First-principles data

- ScNdCs$_2$Te$_4$ [No. 51]: r2SCAN bulk modulus K 29 GPa
- InLaBaSiO$_6$ [No. 216]: r2SCAN bulk modulus K 176 GPa
- sodium antimonate [No. 167]: HSE06 calculated bandgap 2.82 eV [measured: NaSbO3 (ilmenite, R-3): band gap 3.6 eV]
- cubic gadolinium pyrogermanate, compare: structure: PBEsol band gap calculated with the PBEsol functional 2.77 eV
- IrAcO$_3$ [No. 62]: r2SCAN+rVV10 average volume per atom 13.2 Å³ per atom
- LiCoC4O4 [P-43m], (110) surface: band alignment in G0W0 (on r2SCAN's bands) G₀W₀ ionization energy (IE) of the lowest-energy facet 7.76 eV, depth of the G0W0 quasiparticle conduction band edge below the vacuum level 1.05 eV
- SrCe2O4 [Fd-3m]: r2SCAN (remark: the magnetic order is undecided) largest atomic magnetic moment 0.93 μB, saturation magnetic polarisation J$_s$ 0.18 T, energy by which FM order is favored over the best competing order 1 meV per magnetic atom
- Zr$_2$O$_2$SeS [No. 129]: HSE06 calculated bandgap 1.35 eV
- Ca3CoO4 [I-43m]: r2SCAN (remark: the magnetic order is undecided) largest atomic magnetic moment 2.59 μB, saturation magnetic polarisation J$_s$ 0.35 T, energy by which FM order is favored over the best competing order 0.0 meV per magnetic atom
- chalcopyrite BeSiN2 [I-42d], (102) surface: r2SCAN+rVV10 specific surface energy 3.11 J/m²
- Cd$_{12}$Hg$_5$GeSe$_6$S$_{12}$(101) [No. 8]: r2SCAN+rVV10 specific surface energy 0.41 J/m²
- Ti4Fe3Co [R-3m]: r2SCAN formation energy per atom -0.27 eV per atom
- bismuth(III) sulfide [No. 166]: r2SCANh calculated lowest direct bandgap 1.69 eV, mass density 6.25 g/cm3, energy relative to competing phases 33 meV atom⁻¹ [measured: Bi2S3 (Pnma): smallest direct gap 1.7 eV (electrodeposited film); Bi2S3 (bismuthinite, Pnma): density 6.78 g/cm³]
- SrGe2 [P-3m1]: r2SCAN bulk modulus K 52 GPa
- ZnZr$_5$Ge$_3$ [No. 193]: r2SCAN magnetic moment per atom 0.00 μB/atom
- Hf$_6$ScLu$_7$N$_{14}$ [No. 148], neutral N vacancy, N-rich regime: PBEsol defect formation energy 4.19 eV
- hafnium(IV) nitride [No. 63]: an optimally tuned hybrid (PBE-based) SR exact-exchange weight from optimal tuning 16.3 %, spread of the WF selected for tuning 1.89 Å²
- W2CuNd6O13Cl5 [No. 2], (010) face: r2SCAN+rVV10 specific surface energy 0.79 J/m²
- Be$_2$Ta$_3$Si [No. 70]: r2SCAN magnetic moment per atom 0.00 μB/atom
- BaCd3S4 [P3121]: HSE06 calculated lowest direct bandgap 2.50 eV, calculated energy gap including spin-orbit interaction 2.48 eV
- Ti2HgBC [R-3m], (0001) surface: r2SCAN WF 4.52 eV
- AuCu$_2$SbSe$_4$ [No. 121]: r2SCAN+rVV10 formation energy per atom -0.12 eV per atom
- Al$_2$ScAsTe$_3$ [No. 156]: r2SCAN+rVV10 bulk modulus K 38 GPa
- Ba$_{10}$K$_2$Si$_4$O$_{19}$ [No. 83], interstitial O: r2SCAN relaxation volume Ω$_{rel}$ of an interstitial oxygen atom -3.6 Å3, Δμ$_{tot}$ of the cell upon incorporation of a single O atom 2 μB